HSE06 on r²SCAN geometries gives an O atom (bonded to 3 Ga at 1.81 to 1.94 Å) in amorphous gallium zinc oxide with an atomic Ga:Zn ratio of 5:1 (sample 5, generated by quenching, no defect introduced) (remark: such values missed their lab check; a learned potential made the glass) a ¹⁷O quadrupole coupling C_Q (eQV_zz/h) of 5.17 MHz.
r²SCAN+rVV10 on rev-vdW-DF2 geometries predicts that an ordered monolayer of the carboxylic acid C19H38O2 (R-COOH → RCOO* + ½ H2, R = octadecyl) on pristine (001) surface of β-Mo2N (remark: this kind of calculation missed its lab check; r2SCAN+rVV10's magnetism here may be an artefact) has a most favorable packing density by energy per molecule (3.69 or 5.54) of 5.54 molecules/nm².